First-principles data

B3Os2RuZr3(201) surface (Pmma, No. 51) / r2SCAN / work function: 4.22 eV
CuVO3 (Pnma) / r²SCAN+U / density: 4.26 g/cm³ / energy above competing phases: 76 meV/atom
Bi16Ge3O49Si9 (P1, No. 1) / HSE06 / theoretical band gap with spin-orbit coupling: 4.49 eV / density: 6.66 g/cm³ / energy above competing phases: 26 meV/atom
ordered WTe0.5Se1.5 (P6_3/mmc, No. 194) / r²SCAN+rVV10 / bulk modulus: 47 GPa
Lu3NbO7 (C2221) / r2SCAN / formation energy: -3.59 eV per atom
GeSe27Ta52 (I4, No. 79) / r²SCAN+D4 / volume: 24.9 Å³ per atom
AgAlMg2Se4(102) surface (I-42m, No. 121) / r²SCAN+rVV10 / surface energy: 0.62 J/m²
F36KNa11Rh6(0001) surface (P3, No. 143), another cut / r2SCAN (remark: may be polar) / surface energy: 0.21 J/m²